Calculated properties

Compound	Symmetry	Case	Method	Remark	Result
CoO₆Sr₂Ta	Fm3̄m, cubic	element: O, temperature: 1200, vacancies: 2	PET-MAD corrected by r2SCAN+U, by classical dynamics	an upper limit	log10 of O's tracer diffusion coefficient (or its upper limit) at 1200 K with 2% of its sites empty, in dynamics under a potential corrected by DFT -7.22 cm²/s; log ionic conductivity of O (or its upper limit) at 1200 K with 2% of its sites empty -1.75 log₁₀ of S/cm
LaTaO4	I41/a	element: O, temperature: 1200, vacancies: 2	PET-MAD corrected by r2SCAN, by classical dynamics	an upper limit	log10 of O's tracer diffusion coefficient (or its upper limit) at 1200 K with 2% of its sites empty, in dynamics under a potential corrected by DFT -7.15 cm²/s
CaCeBi2O6	P-1	element: O, temperature: 1200, vacancies: 2	PET-OMat corrected by r2SCAN, by classical dynamics	-	log10 of O's tracer diffusion coefficient (or its upper limit) at 1200 K with 2% of its sites empty, in dynamics under a potential corrected by DFT -6.32 cm²/s; log ionic conductivity of O (or its upper limit) at 1200 K with 2% of its sites empty -0.82 log₁₀ of S/cm